Calculated properties

Within PBEsol on r²SCAN+rVV10 geometries, a shorted capacitor of polar (Pca21) HfO2 (001) between Mo(110) electrodes (8 cation planes thick, bcc Mo strained to fit the film, abrupt single-domain model, polarization counted from cubic fluorite, with 1 O removed for each outermost cation at its top interface) (remark: not checked against measurements; an energy is sensitive to the k-mesh) is found to have an energy difference between the two polarisation directions (upward minus downward) of 0.37 J m-2.

a (001)-oriented SrRuO3/P4mm-PbTiO3/SrRuO3 heterostructure with RuO2-terminated electrodes under short-circuit boundary conditions (17 cation planes, PbO termination, cubic perovskite SrRuO3 electrodes adopting the film's in-plane lattice, abrupt single-domain model, Ca occupying all terminal cation sites at the top interface) was studied in PBEsol on r²SCAN+rVV10 geometries (remark: not checked against measurements), where its energy difference between the two polarisation directions (upward minus downward) equals -0.09 J m-2.